Calculated properties

Task: estimate the r2SCAN result for Au at the [-111] Σ13 (431) symmetric tilt grain boundary in bcc Mo (Mo substitutional site, 1.7 Å off the boundary plane, 1 solute/1.01 nm²) (remark: this method missed its lab check).
Answer: E_seg vs. substitutional solute in bulk Mo (E_seg < 0: segregation favored) -0.56 eV

Task: estimate the LAK on r2SCAN geometries result for an O atom (bonded to 3 Ga; 2.96 Å from the defect) at an O vacancy (charge +2; the missing O was bonded to 3 Ga; nearest metals Ga at 1.8 Å, Ga at 2.3 Å, Ga at 2.4 Å, Ga at 2.5 Å and In at 3.5 Å) in amorphous In-Ga-O with In:Ga = 1:5 (remark: such values missed their lab check; a learned potential made the glass).
Answer: C_Q(¹⁷O) 5.66 MHz

Task: estimate the RPBE//rev-vdW-DF2 result for BF3* → BF2* + F* on Pt(111).
Answer: saddle-point energy with respect to the gaseous reactant 1.80 eV

Q: What does r2SCAN give for an O vacancy near the interface of HfO2/SiO2 on Si(001) (model 2) (a-SiO2, 2.4 Å from interface 3, the 2nd SiO2/HfO2 interface, site with 2 Si neighbours) (remark: one site in one model; shallow levels aren't counted)?
A: The stable defect charge state q from VBM to CBM of Si is 0.00 e.

Task: estimate the HSE06 result for the complex formed by a Mg-on-Si substitution and an O-on-C substitution in 4H-carborundum (ground-state structure at each charge state q) (remark: not checked against measurements).
Answer: ΔE^f (q = +1, E_F = E_v, hydrostatic, ΔV/V_0 = -1.5%) 92 meV, ΔE^f (q = +1, E_F = E_v, hydrostatic, ΔV/V_0 = +1.5%) -93 meV, strain-induced shift in formation energy under -2% in-plane biaxial strain on (001), q = +1, E_F = E_VBM 275 meV, strain-induced shift in formation energy under +2% in-plane biaxial strain on (001), q = +1, E_F = E_VBM -190 meV, formation energy at -1% strain under [100] uniaxial stress relative to the unstrained crystal, charge state +1, energetically most favourable orientation, Fermi level at the valence band maximum 56 meV and formation energy at +1% strain under [100] uniaxial stress relative to the unstrained crystal, charge state +1, energetically most favourable orientation, Fermi level at the valence band maximum -43 meV

Q: What does LDA give for wurtzite BeO alloyed with Mg at 16.7% of the cation sites (σ = 0, Be40Mg8O48 SQS (one configuration), homogeneous P reversal, wurtzite → h-BN-like → inverted wurtzite)?
A: The ferroelectric polarization P_s along c, half of the total reversal 2P_s is 113.5 μC cm⁻².

Task: estimate the r2SCAN result for InAlP2 in space group P-4m2 doped to 3.4×10²⁰ cm⁻³ with S on the P sublattice (1.56% of sites) (chemically ordered alloy, periodic neutral impurities, r2SCAN lattice of the undoped host, spin-orbit coupling neglected) (remark: the same calculation in HSE06 missed its lab check).
Answer: calculated carrier-induced bandgap shift at matched electron density (undoped host, uniform neutralising background) -0.005 eV

Q: What does r2SCAN+rVV10 with HSE06 band edges give for W in an interstitial position in gallium aluminum antimonide GaAlSb2 (space group P-4m2, no. 115) (alloy with an ordered atomic arrangement) (remark: a lower state may be missing)?
A: The lowest thermodynamically stable charge state is 0.00 e.

Task: estimate the r2SCAN+rVV10 on rev-vdW-DF2 geometries result for an ordered monolayer of the carboxylic acid C12H22O2 (R-COOH → RCOO* + H*, R = undec-10-enyl, H* on a surface anion) on clean rutile TiO2(110) slab (2.61 molecules per square nanometre, with 1 in the computational cell) (remark: not checked against measurements; sensitive to the slab's thickness).
Answer: energy of reaction per attached molecule starting from the unfunctionalised substrate and the gas (negative if downhill) -2.72 eV

Q: What does HSE06 on r2SCAN geometries give for an O atom (bonded to 2 In and 2 Zn; 3.90 Å from the defect) at interstitial H (charge +1; as a hydroxyl; nearest metals Zn at 2.4 Å, Zn at 2.4 Å, Zn at 2.5 Å, In at 2.7 Å and Zn at 2.7 Å) in amorphous In-Zn-O with In:Zn = 1:5 (remark: such values missed their lab check; a learned potential made the glass)?
A: The C_Q(¹⁷O) is 4.93 MHz.

Task: estimate the rev-vdW-DF2//r2SCAN+rVV10 result for the reaction Hf* + CO(g) → Hf(CO)* at a top Hf atom (originally bonded to 6 F; already out on the surface, 6.3 Å from its lattice site) on fluorinated (-111) facet of m-HfO2 carrying 18.3 F per square nanometre (rebuilt surface geometry, in-plane cell area 1.31 nm²) (remark: not checked against measurements; a state may be metastable; the surface has many rebuilt forms, and lower ones may exist; the surface is metastable, as it has a lower form).
Answer: energy of reaction for ligand uptake -0.43 eV

Q: What does r2SCAN+rVV10//rev-vdW-DF2 give for CH2CHCH2O* → CH2CHCH2* + O* on Ni(111) (remark: the same calculation in rev-vdW-DF2 missed its lab check)?
A: The activation energy from the adsorbed reactant is 0.66 eV.

Task: estimate the ωB97M-V//ωB97X-D3(BJ) result for the gas-phase dissociative electron attachment e⁻ + Ti(NCO)(NMe2)3 → Ti(NCO)(NMe2)2 + NMe2⁻ (remark: not checked against measurements).
Answer: minimum energy thermochemically required for the reaction at 0 K 2.77 eV

Q: What does HISS give for a near-interface In vacancy at HfO2 on In-terminated InAs(001) (interface 2: lower cation-terminated InAs(001) against HfO2, depth in InAs: 0.2 Å, nearest neighbors of site: 2 As + 3 O) (remark: one site in one model; shallow levels aren't counted; includes a wider rearrangement of the stack; the defect moves or rebonds away from this site)?
A: The defect charge q stable over the whole InAs bandgap is 1 e.

Q: What does binary-encounter-Bethe (BEB) theory on G0W0 levels//ωB97X-D3(BJ) give for gaseous ZnFI (name: fluoroiodozinc) (remark: this method missed its lab check)?
A: The peak total electron-impact ionisation cross-section is 8.91 Å².

Task: estimate the HSE06 result for a Cr-on-B substitution in cubic boron monoarsenide (ground-state structure at each charge state q) (remark: not checked against measurements).
Answer: ε(+/0) − E_v 0.30 eV, pressure coefficient of the energy separation from the VBM up to the (+1/0) level 1 meV/GPa and ∂(E_CBM − ε(+1/0))/∂P -7 meV/GPa

Q: What does PBEsol ΔSCF on r2SCAN+rVV10 geometries give for a surface Rh atom (bonded to H and 9 Rh; level with the adsorbate-free surface's top heavy atom; one of 2 alike) beside the adsorbed product of the step NMe2* → MeN=CH2* + H* (earlier: NMe2 is adsorbed alone) on bare Rh(111) slab (surface coverage 1.01 nm⁻²) (remark: its lab check passed, but had no case like this; the product may have lower forms)?
A: The E_B(Rh 3d5/2) (E_F = 0, calibrated to one experimental line) is 306.80 eV and the Rh 3d5/2 core-level shift with respect to the substrate line is -0.42 eV.

Task: estimate the LAK on r2SCAN+rVV10 geometries result for HfS2 (P-3m1) with Cl on 1.04% of the S sites (3.1×10²⁰ cm⁻³) (bulk layered crystal, periodic array of neutral dopants, at the undoped r2SCAN+rVV10 lattice, no spin-orbit coupling) (remark: the same calculation in HSE06 missed its lab check).
Answer: conductivity effective mass along c (pristine host, rigid-band model, same electron density) 2.93 m₀ and optical effective mass for E ⊥ c (pure host, rigid bands, equal electron count) 0.507 m₀

Q: What does r2SCAN give for an O atom (bonded to 2 Ga and 1 Zn; 2.86 Å from the defect) at an O vacancy holding one H (charge +1; as H on metal; the missing O was bonded to 3 Ga; nearest metals Ga at 1.9 Å, Ga at 2.0 Å, Ga at 2.1 Å, Ga at 3.0 Å and Ga at 3.5 Å) in amorphous Ga-Zn-O with Ga:Zn = 5:1 (remark: not checked against measurements; a learned potential made the glass; without the cell's charged background, about 0.2 eV higher per unit of positive charge; with the core hole its sign may differ)?
A: The O 1s binding energy shift in the initial-state approximation, relative to the O mean in the pristine film is 0.29 eV and the ΔE_B(O 1s, initial state) with respect to the same site in the defect-free cell is 0.39 eV.

Task: estimate the transition-state theory on r2SCAN+rVV10 with PBEsol's prefactor result for a single Fe adatom at a B step (with a triangular microfacet) of Pd(111) (remark: this method missed its lab check on barriers; the adatom is metastable, as it's lower once it enters or rearranges the surface; the slab's magnetism may be an artefact; the prefactor is assumed, and may be tenfold off; only a scale, as the barrier is under 3 kT).
Answer: step-down rate per path via exchange with a step-edge atom at 100 °C 2.8e+11 s⁻¹, step-down rate per path via exchange with a step-edge atom at 250 °C 5.6e+11 s⁻¹ and step-down rate per path via exchange with a step-edge atom at 400 °C 8.2e+11 s⁻¹

Q: What does G0W0@ωB97X-D3(BJ)//ωB97X-D3(BJ) give for gaseous Pd(CO) (name: carbonylpalladium) (remark: not checked against measurements)?
A: The binding energy of occupied level 1, counted from the highest, with levels of like energy grouped is 8.3 eV, the binding energy of occupied level 2, counted from the highest, with levels of like energy grouped is 9.0 eV, the binding energy of occupied level 3, counted from the highest, with levels of like energy grouped is 9.6 eV, the binding energy of occupied level 4, counted from the highest, with levels of like energy grouped is 15.7 eV, the binding energy of occupied level 5, counted from the highest, with levels of like energy grouped is 18.9 eV and the binding energy of occupied level 6, counted from the highest, with levels of like energy grouped is 34.8 eV.

Q: What does spin-polarized r2SCAN+rVV10 on geometries relaxed without spin give for a shorted metal-ferroelectric-metal structure of Pca2_1 HfO2(001) with Ti-terminated TiN(111) as top and bottom electrodes (10-cation-layer film, NaCl-type TiN coherently strained to it, single domain, atomically abrupt interfaces, cubic fluorite as the polarization reference) (remark: the same calculation in HSE06 missed its lab check)?
A: The φ_Bn at the interface where P points from the electrode into the film is 1.14 eV, the E_C − E_F at the interface that the polarisation points towards is 1.24 eV, the hole injection barrier at the electrode from which the polarization points away is 3.82 eV and the p-type Schottky barrier with polarisation pointing towards the interface is 3.73 eV.

Q: What does ωB97M-V/SMD//B3LYP-D4 give for the aqueous cleavage of the Sn-O bond of Sn(OH)2F-OSn(OH)3 (a cluster model of SnO2) by H3PO4 (3 further explicit waters, etchant at 1 mol/L, a path on which the metal first binds the new group) (remark: this method missed its lab check; rough, as its top isn't a saddle; the metal has fewer neighbors than in many solids, so may react far more easily than its film; the metal may hold too few waters; ωB97M-V's barriers on metals are below measured ones; forms with a further bridge, which can be much lower, were left out)?
A: The effective activation Gibbs energy at 25 °C (maximum rise above the lowest preceding minimum, reactants included) is 63.6 kJ mol⁻¹ and the log₁₀(k_TST/s⁻¹) per bond (25 °C, [etchant] = 1 M) is 1.6.

Q: What does transition-state theory on HSE06-D3(BJ)//r2SCAN+rVV10 with a ωB97M-V cluster correction give for the reaction CH3* + H* → CH4(g) (recombinative desorption) at two top atoms that face each other across a trough (Ge-CH3 and Sn-H) on otherwise H-covered Ge(110) (1.36 nm² cell) (remark: r2SCAN+rVV10 missed its lab check on barriers)?
A: The decadic logarithm of the kinetic constant in 1/s from the starting configuration of the reaction path at 300 °C is -9.0, the decadic logarithm of the kinetic constant in 1/s from the starting configuration of the reaction path at 400 °C is -5.7 and the decadic logarithm of the kinetic constant in 1/s from the starting configuration of the reaction path at 500 °C is -3.3.

Task: estimate the r2SCAN+rVV10//rev-vdW-DF2 result for the CH3C(C)CH3* → CH3C(C)CH2* + H* step on Al-terminated D0₂₃-ZrAl3(110) (remark: the same calculation in rev-vdW-DF2 missed its lab check).
Answer: activation energy from the adsorbed reactant 1.40 eV

Q: What does HSE06 ΔSCF on r2SCAN+rVV10 geometries give for a Zr atom (bonded to 3 N and 2 C, and to 2 O of the surface) of intact adsorbed ZrCp(NMe2)3 on hydroxylated monoclinic ZrO2 (-111) facet with 4.5 μ-OH groups per nm² (surface coverage 0.75 nm⁻²) (remark: not checked against measurements; partly dissociated, with a bond stretched by over 18%; a bond of the surface opens; less sure for a transition metal in a compound)?
A: The shift in Zr 3d5/2 binding energy from Zr bonded to 3 N and 5 C in gas-phase ZrCp(NMe2)3 is 0.33 eV.

Q: What does LAK on r2SCAN geometries give for a Zn atom (neighbours O at 1.95, 1.97 and 2.02 Å; nearest metal Zn at 2.59 Å; 1.95 Å from the defect) with the most spin in its sphere at an O vacancy holding one H (charge 0; as H on metal; the missing O was bonded to 1 Ga and 3 Zn; nearest metals Zn at 1.7 Å, Zn at 2.0 Å, Zn at 2.1 Å, Ga at 2.2 Å and Zn at 3.3 Å) in amorphous Ga-Zn-O with Ga:Zn = 1:2 (remark: not checked against measurements; a learned potential made the glass; the isotropic part lacks core polarization; this form is never the stable one in HSE06)?
A: The a_iso(⁶⁷Zn) is 315 MHz, the principal ⁶⁷Zn hyperfine coupling constant of smallest magnitude is 303 MHz, the intermediate-magnitude ⁶⁷Zn A-tensor principal component is 306 MHz and the principal ⁶⁷Zn HFCC (largest in magnitude) is 336 MHz.

Q: What does r2SCAN give for Ag on Ti's site in tetragonal SrTiO3 (space group I4/mcm) (net spin 0 μB at charge +1 and 1 μB at charge 0) (remark: the same atoms are lower as another defect; one charge is never the lowest (negative U); depends on the cell's size; may include a distortion of the host itself; this method missed its lab check)?
A: The ε(+/0) − E_v is 0.57 eV and the E_c − ε(+/0) is 1.74 eV.

Q: What does HSE06 ΔSCF on r2SCAN+rVV10 geometries give for an N atom (in C11H25HfN3; bonded to 2 C and Hf) of reacted HfCp(NMe2)3 (turned into C11H25HfN3 (with H2 from the slab, on O)) on OH-terminated α-quartz SiO2(0001) with 9.7 OH nm⁻² as geminal silanols (surface coverage 0.70 nm⁻²) (remark: not checked against measurements; other products may be lower)?
A: The core-level N 1s binding-energy shift relative to N bonded to 2 C and Hf in gaseous HfCp(NMe2)3, a mean over 3 such atoms is 1.11 eV.

Task: estimate the r2SCAN result for beryllium telluride (100) (space group F-43m, no. 216) (19.8 Å slab model cleaved between layers separated by 1.42 Å to expose beryllium and tellurium on opposite faces, atomic positions optimized in the 1×1 cell) (remark: the clean faces are a reconstruction, which may need heat to form; may depend on the slab's thickness).
Answer: electron work function (on the side cut with Be outermost) 3.54 eV and electron work function (on the side cut with Te outermost) 6.28 eV

Q: What does G0W0@ωB97X-D3(BJ)//ωB97X-D3(BJ) give for gaseous As2H4 (name: diarsane) (remark: not checked against measurements)?
A: The binding energy of occupied level 7, counted from the highest, with levels of like energy grouped is 21.1 eV.

Task: estimate the LDA result for HfSSe over SnS2 (S, Hf and Se planes from the bottom up) under AbC AcB-to-AbC BaC sliding (stacking sequence read from the bottom up, capital letters denote anions, lattice-matched by strain) (remark: not checked against measurements).
Answer: lattice parameter a 3.619 Å, change in the potential step ΔV = V(vacuum above) − V(vacuum below) -63.1 mV, 2D switchable OOP polarization (half the absolute change in dipole moment per area) 0.279 pC/m, interlayer sliding barrier, starting from the AbC BaC stacking 25.76 meV per unit cell, sliding barrier per area out of AbC BaC stacking 2.272 meV/Å^2 and interlayer sliding barrier, starting from the AbC AcB stacking 5.83 meV per unit cell